With ωB97X-D3(BJ), we obtain for gaseous PF2Br (name: bromodifluorophosphine) a harmonic wavenumber (mode 1 of 6 in ascending order) of 226 cm-1, a harmonic wavenumber (mode 2 of 6 in ascending order) of 249 cm-1, a harmonic wavenumber (mode 3 of 6 in ascending order) of 392 cm-1, a harmonic wavenumber (mode 4 of 6 in ascending order) of 471 cm-1, a harmonic wavenumber (mode 5 of 6 in ascending order) of 861 cm-1 and a harmonic wavenumber (mode 6 of 6 in ascending order) of 872 cm-1.

Calculations on the band of the antisymmetric Si-H stretch of SiH2 bonded to C and Ge (one mode per cell) at the reacting site after the step SiH3CH3(g) → SiH2CH3* + H* (at neighbouring atoms of two dimers in one row (bare Si and bare Ge)) on clean Si(001)-(2×1) surface (supercell cross-section 2.4 nm²) with rev-vdW-DF2 (remark: the product may have lower forms) yield a harmonic wavenumber of 2144 cm-1.